DFT results

formula	symmetry	case	functional	remark	result	experimental value
Zr2N2Te	Immm	-	AM05	doubtful: the gap is so narrow that the bands may be inverted	harmonic average of the effective mass of holes over crystal directions 0.677 m0	-
BaSrAu2S2H2	P4mm	-	PBEsol	-	mean atomic volume 18.8 Å^3/atom	-
FePt₂Co	Pmmm, No. 47	-	PBEsol	-	orbital contribution to the magnetic moment of the most magnetic element 0.075 Bohr magnetons; ν (Hill average) 0.303; aggregate compressional wave velocity VP 4.912 km/s; transverse wave speed cT in a polycrystalline solid 2.611 km/s; Debye temperature derived from elastic moduli 367.6 K	-
IrPt₄Ni₃Si₄	Pm, No. 6	-	PBEsol	-	density of states within about 0.4 eV of the Fermi energy 0.247 states/eV per atom	-
PdHg2Zn2	R-3m	-	PBEsol	doubtful: two programs disagree under PBEsol	real part of the complex refractive index at 193 nm 0.709; extinction coefficient κ (λ = 193 nm) 1.594	-
Ni₅Pd	P4/mmm, No. 123	-	PET-OMat-S (machine-learned potential)	-	C44 117.7 GPa; ν (Hill average) 0.315; aggregate compressional wave velocity VP 5.648 km/s; transverse wave speed cT in a polycrystalline solid 2.933 km/s; Debye temperature derived from elastic moduli 431.8 K	-
Ca2LiGa3Al4	P-4m2	-	HSE06	doubtful: it includes the strain energy of another functional's geometry	enthalpy of formation -0.33 eV/atom	-
Mg2AuInS4	I-42m	+3% biaxial strain in the (001) plane, other dimensions held	PBEsol	-	electron effective mass m* 0.15 m0	-
AuCu3-type PuAl₃	-	-	PBEsol	-	cell length a 4.208 Å; crystallographic density Dx 7.245 g cm⁻³; mean nearest-neighbour (NN) spacing 2.975 Å	a = 4.262 Å (Cu3Au type), density = 6.862 g/cm³ (cubic, form stable above 1483 K, X-ray density)
FeCoB₂	Amm2, No. 38	+3% biaxial strain in the (100) plane	PBEsol	-	cell length a 2.908 Å; b-axis length 2.916 Å; lattice parameter c 7.473 Å; crystallographic density Dx 7.148 g cm⁻³; mean nearest-neighbour (NN) spacing 1.967 Å; shortest Co–neighbor distance in the first coordination shell 2.114 Å	-
RuNi₂Ga	P4/mmm, No. 123	-	LDA	-	lowest zone-center optical phonon frequency (negative if imaginary) 120.4 cm-1	-
Cd2Si	Fm-3m	-	TM	-	mean atomic volume 21.3 Å^3/atom	-